First-principles data

Formula; Symmetry; Case; Functional; Remark; Result
Al12Na10Ni7O36; C2/m, monoclinic; -; r2SCAN; the magnetic order is undecided; net magnetization 0.03 μB per atom
As3Mn7; I4/mmm, tetragonal; -; r²SCAN+rVV10; -; E_form -0.31 eV atom⁻¹
BiSe6Si2; P-1, triclinic; -; r²SCAN+rVV10; -; "crystal density 4.46 g/cm^3; formation energy with respect to competing phases 50 meV/atom; cohesive energy per atom 3.56 eV atom⁻¹"
Mn3NSn; Cmcm, orthorhombic; (130) facet; r2SCAN; -; surface energy γ 0.79 J/m^2
As2Se2Te; R-3m, rhombohedral; (0001) facet; r²SCAN+rVV10; -; surface energy γ 0.21 J/m^2
Li5Cu3Mn4O12; C2/m; -; r²SCAN+U; -; "shear modulus μ 70 GPa; Young's modulus of elasticity 177 GPa"
Co2InNi3; P4mm, tetragonal; -; r2SCAN; -; cell volume per atom 12.1 Å³/atom
YMoSe3; P-1; -; r²SCAN+rVV10; -; cell volume per atom 23.8 Å³/atom
α-Sb2Te3; -; (0001) facet; r²SCAN+rVV10; -; surface energy γ 0.17 J/m^2
GeNiTi; Pnma, orthorhombic; -; r2SCAN; -; E_form -0.70 eV atom⁻¹
NaFePd2; P4/mmm; -; r2SCAN; -; E_form 0.03 eV atom⁻¹
Mn2RuP; P4/mmm; -; r2SCAN; -; cell volume per atom 12.9 Å³/atom